First-principles data

tantalum adatom on ruthenium (0001) | r2SCAN+rVV10 (remark: this method missed its lab check on metal adatoms) | Eb of the adatom relative to the free atom (negative = bound) -8.049 eV
clean strained Ge(001)-(2×1), ε∥ = −1.5%, reaction SiHCl3(g) → SiHCl2* + Cl* (dissociative adsorption; the two halves go to the two atoms of one dimer) at whichever two nearby dimer atoms give the lowest path (bare Ge and bare Ge), A = 2.48 nm² per surface cell | HSE06-D3(BJ)//r2SCAN+rVV10 (remark: not checked against measurements) | adsorption energy prior to reaction, negative for binding -0.54 eV | energy of reaction, from isolated reactants to product -1.84 eV
cassiterite (tin(IV) oxide), interstitial Na (Na_{i}) diffusion, path: the lowest for long-range travel along one line, charge +1 | PBEsol (remark: not checked against measurements) | minimum eigenvalue of ΔPij = Pij(saddle) − ⟨Pij(ground state)⟩, averaged over orientations, P being the elastic dipole tensor (positive for expansion) 0.3 eV | ΔP2 (ΔP1 ≤ ΔP2 ≤ ΔP3), principal values of the saddle-point elastic dipole minus the orientation-averaged ground-state dipole, positive = expansive 1.5 eV | maximum eigenvalue of the elastic dipole difference P_saddle − ⟨Pgs⟩, with ⟨ ⟩ the average over orientations (positive = expansive) 1.5 eV
amorphous InGaZnO4 generated with a cooling rate of 270 K/ps, Zn atom (bonded to 4 O at 1.89 to 2.03 Å), defect-free, melt-quenched sample 6 | LAK on r2SCAN geometries (remark: such values missed their lab check; a learned potential made the glass) | ⁶⁷Zn NMR quadrupolar coupling parameter C_Q -19.9 MHz
CH3CHCH_ad → CH2CHCH_ad + H_ad on PtSi (011) (Si-terminated, axes b < a < c) | harmonic transition-state theory on RPBE//rev-vdW-DF2 | decadic logarithm of the forward rate coefficient in s⁻¹ at 200 °C 2.4 | decadic logarithm of the forward rate coefficient in s⁻¹ at 300 °C 4.0 | decadic logarithm of the forward rate coefficient in s⁻¹ at 400 °C 5.2 | log10 of the reverse rate constant in s⁻¹ at 300 °C, per site at unit coverages 0.1
cleavage of the Ge–S bond by HCl in water for the GeH2(OH)-SGeH3 cluster model of GeS2, adduct-free direct pathway, 1 M etchant as a preformed complex, 3 added explicit waters | r2SCAN-D4/SMD//B3LYP-D4 (remark: this method missed its lab check) | maximum Gibbs energy rise from the reactants or any minimum to a later transition state at 25 °C 56.7 kJ/mol | per-bond log10 TST rate (rate in s⁻¹) for 1 M preassociated etchant at T = 25 °C 2.9
Al3Lu [Pm-3m, #221], Al–Lu vacancy pair | r2SCAN (remark: this method missed its lab check on diffusion in compounds; a lower path may exist) | migration energy ΔEm 1.94 eV | Q (formation plus migration), stoichiometric crystal at 300 °C 4.58 eV
gaseous Si(NH2), name: amidosilicon | ωB97M-V//ωB97X-D3(BJ) | Si 3p component of the MO emptied upon vertical ionization 95 % | rms radius of the orbital vacated by ionization without geometry relaxation 1.7 Å
gas-phase dissociation ZnMe(OMe)⁻ → Zn(OMe) + CH3⁻ | ωB97M-V//ωB97X-D3(BJ) (remark: not checked against measurements; the ion is at best metastable) | dissociation energy at 0 K 3.03 eV
loss of one I atom from adsorbed SiF2I2 to the surface, forming SiF2I* and I*, on Si-terminated Mo3Si(110) | RPBE//rev-vdW-DF2 (remark: the barrier may be too low, as DFT didn't follow the whole path) | activation energy from the adsorbed reactant 0.02 eV | ETS relative to the gas-phase reactant -0.49 eV
the 180° domain wall on (010) in polar orthorhombic (Pca21) HfO2, with the tetragonal pattern kept and the polar layers in register, at +2% biaxial strain across the polar axis | r2SCAN+rVV10 | d_mean(Hf) inside a domain 2.163 Å | mean Hf bond length at the domain wall 2.141 Å | average Hf bond length at the saddle point of domain-wall motion 2.207 Å
w-aluminium nitride, P_{N} center, charge +1, spin 1/2, about C3v symmetry, nucleus: Al with 4 N at 1.86 to 1.92 Å, 4.79 Å from the atom with the most spin, mean of 3 alike | DD-PBE0 on HSE06 geometries | atomic spin population (Voronoi partitioning) 0.005 electrons
gas-phase ion-pair formation e⁻ + tmeda → (CH3)2NCH2CH2⁺ (rearranged) + NMe2⁻ + e⁻, parent molecule: tetramethylethylenediamine | ωB97M-V//ωB97X-D3(BJ) (remark: not checked against measurements) | thermochemical threshold at 0 K 7.46 eV
adsorbate-free Ir(111), C atom (bonded to 3 H and N; one of 10 alike) of intact adsorbed Ta(NMe2)5, surface concentration Γ = 0.98 nm⁻² | r2SCAN on r2SCAN+rVV10 geometries (remark: partly dissociated, with a bond stretched by over 18%) | ground-state Bader charge of C 0.41 e | difference between the highest and lowest initial-state C 1s shifts of like atoms 0.45 eV
bare anatase TiO2(101), ordered monolayer of the carboxylic acid C7H6O2 (R-COOH → RCOO* + H*, R = phenyl, H* on a surface anion), 3.45 molecules per nm², 2 per cell | BEEF-vdW on rev-vdW-DF2 geometries (remark: this kind of calculation missed its lab check; such changes were mostly too negative) | change in work function after coating, taken as the vacuum-level step with band bending neglected -1.46 eV
2-atom W cluster on hydroxylated α-Al2O3(0001), with 15.3 bridging OH per nm², lowest-energy flat-lying configuration | r2SCAN+rVV10 (remark: the flat form isn't level) | shortest W-W internuclear distance in the cluster 2.12 Å | shortest distance to a surface O atom 2.22 Å | sum of the Bader charges of the cluster atoms 0.07 e | net spin magnetisation of the cluster by Hirshfeld partitioning 0.1 μ_B | metal–support adhesion energy of the whole cluster, with the free cluster held in its adsorbed shape (positive if bound) 1.57 eV